First-principles data

Calculations on an O atom (bonded to 2 In and 1 Ga; 3.95 Å from the defect) at an O vacancy (charge +2; the missing O was bonded to 3 In and 1 Zn; nearest metals In at 2.2 Å, In at 2.4 Å, In at 2.8 Å, In at 3.3 Å and Zn at 3.5 Å) in low-density a-InGaZnO4 (ρ = 5.53 g/cm³) with DFT-r2SCAN (remark: not checked against measurements; a learned potential made the glass; includes a lasting rearrangement of the glass; without the cell's charged background, about 0.2 eV higher per unit of positive charge; with the core hole its sign may differ) yield an initial-state ΔBE(O 1s) vs. the O mean in the defect-free film of 0.29 eV and an initial-state O 1s core-level shift (CLS) from the same atom's binding energy in the pristine structure of 0.02 eV.